Ba$_{3}$GaO$_{5}$ (No. 140), neutral Ba monovacancy (8-fold site), supercell size: 36 atoms, reference: pure elements | HSE06 hybrid DFT (remark: doubtful: it includes the strain energy of another functional's geometry) | formation energy: 9.74 eV
Ba$_{3}$Ti$_{2}$SnO$_{9}$ (No. 35), neutral native O interstitial, supercell size: 30 atoms, reference: pure elements | MS-B86bl (remark: doubtful: it includes the strain energy of another functional's geometry) | formation energy: 1.94 eV
Ba$_{2}$GeTe$_{2}$F$_{2}$ (No. 115), neutral Ba monovacancy, supercell size: 28 atoms, reference: pure elements | AM05 (remark: doubtful: it includes the strain energy of another functional's geometry) | formation energy: 4.15 eV
ordered Cs$_{0.5}$Rb$_{0.5}$CaBi (No. 99), neutral Ca monovacancy, supercell size: 24 atoms, reference: pure elements | DFT (PBEsol) | formation energy: 3.42 eV
ordered Cd$_{0.5}$Hg$_{0.5}$C$_{2}$N$_{2}$S$_{2}$ (No. 1), neutral N monovacancy, supercell size: 28 atoms, reference: pure elements | r2SCAN meta-GGA | formation energy: 2.66 eV
RaGa2SiSe6 (P1), neutral Ga vacancy (site 1 of 2), 30-atom cell, from the pure elements | r2SCAN meta-GGA | formation energy: 3.61 eV
Ge6C (R3m), neutral Ge vacancy (site 8 of 12), 42-atom cell, C-rich | HSE06 hybrid DFT (remark: doubtful: it includes the strain energy of another functional's geometry) | formation energy: 2.73 eV
Pb$_{3}$Sn$_{2}$S$_{5}$ (No. 71), neutral interstitial H, supercell size: 30 atoms, reference: pure elements | DFT-LDA (remark: doubtful: it includes the strain energy of another functional's geometry) | formation energy: 1.05 eV